ωB97M-V//ωB97X-D3(BJ) run on gas-phase dissociation MoCl3(NEt2)⁻ → MoCl3 + NEt2⁻ (remark: not checked against measurements) finished: dissociation energy at 0 K = 4.40 eV
ωB97M-V//ωB97X-D3(BJ) run on loss of S⁺ from gas-phase MoO2S⁺ leaving neutral MoO2 (remark: not checked against measurements) finished: dissociation energy at 0 K = 4.88 eV
ωB97M-V//ωB97X-D3(BJ) run on I loss from CuI2⁺ to give CuI⁺ in the gas phase (remark: not checked against measurements; the double hybrid and the other functionals disagree; includes a large, rough spin-orbit shift; a ground state's spin is unsure) finished: dissociation energy at 0 K = 1.57 eV
ωB97M-V//ωB97X-D3(BJ) run on the gas-phase dissociation HfCl3(OSiMe3)⁻ → HfCl2(OSiMe3)⁻ + Cl (remark: not checked against measurements) finished: dissociation energy at 0 K = 4.98 eV
ωB97M-V//ωB97X-D3(BJ) run on the gas-phase dissociation Ru(CO)2(N2)⁺ → Ru(CO)2 + N2⁺ (remark: not checked against measurements; unsure, as CCSD(T) disagrees) finished: dissociation energy at 0 K = 9.71 eV
ωB97M-V//ωB97X-D3(BJ) run on the gas-phase dissociation ZrBr⁻ → Zr + Br⁻ (remark: not checked against measurements; an atom's spin-orbit lowering may be too small) finished: dissociation energy at 0 K = 1.86 eV
ωB97M-V//ωB97X-D3(BJ) run on the gas-phase dissociation Mo(C2H4)(CO)⁺ → Mo(C2H4)⁺ + CO (remark: not checked against measurements; a ground state's spin is unsure) finished: dissociation energy at 0 K = 1.09 eV
ωB97M-V//ωB97X-D3(BJ) run on bond cleavage in isolated CoCl2(OH)⁻ giving CoCl2⁻ + OH (remark: not checked against measurements; unsure, as CCSD(T) disagrees) finished: dissociation energy at 0 K = 3.16 eV